DFT results

According to r²SCAN+D3(BJ)-ATM, a chlorine dopant on an oxygen site (ClO) in AgAlO4Zn2 (I-42m, #121) (1 of 20 replaced) (remark: doubtful) has an energy of substitution of 2.35 eV.